First-principles data

thermally activated (plasma-free) ALD of TaSi2 on TaSi2(10-12) with Si termination, half-cycles in the order TaI5, SiH4, doses: 10 Pa for 2 s then 100 Pa for 10 s, with 5 s purges; a mean-field microkinetic model on optB88-vdW//rev-vdW-DF2 (worse than guessing on published processes) (remark: this model missed its lab check; growth from the precursor alone may be false; saturation is unsure, as dense layers rebuild the surface; no growth of TaSi2; that may be false, as this functional puts deposition too far uphill); net growth per cycle (GPC) of Si at 100 °C 0.00 atoms/nm²; net growth per cycle (GPC) of Ta at 100 °C 0.00 atoms/nm²
TiI4/purge/SiCl4/purge/H2/purge thermal ALD cycle for TiSi2 on C54-TiSi2(111) (Si-terminated), doses: 10 Pa for 2 s then 100 Pa for 10 s then 100 Pa for 10 s, with 5 s purges; a mean-field microkinetic model on rev-vdW-DF2 (worse than guessing on published processes) (remark: this model missed its lab check; saturation is unsure, as dense layers rebuild the surface; no growth of TiSi2; that may be false, as this functional puts deposition too far uphill); net growth per cycle (GPC) of Si at 100 °C 0.00 atoms/nm²; net growth per cycle (GPC) of Ti at 100 °C 0.00 atoms/nm²; net growth per cycle (GPC) of Si at 400 °C 0.10 atoms/nm²; net growth per cycle (GPC) of Ti at 400 °C 0.053 atoms/nm²
WSi2 film grown by thermal ALD from sequential WBr5 and Si2H6 exposures, in that order, on Si-terminated tetragonal-phase WSi2(112), doses: 10 Pa for 2 s then 100 Pa for 10 s, with 5 s purges; a mean-field microkinetic model on rev-vdW-DF2 (worse than guessing on published processes) (remark: this model missed its lab check; growth from the precursor alone may be false; some by-products' volatility is assumed; saturation is unsure, as dense layers rebuild the surface; by-products leave only because the model's crowding weakens their binding; self-limited growth; the amount may depend on the film's assumed reach); net growth per cycle (GPC) of Si at 300 °C 13 atoms/nm²; net growth per cycle (GPC) of W at 300 °C 6.7 atoms/nm²; net growth per cycle (GPC) of Si at 400 °C 10 atoms/nm²; net growth per cycle (GPC) of W at 400 °C 5.0 atoms/nm²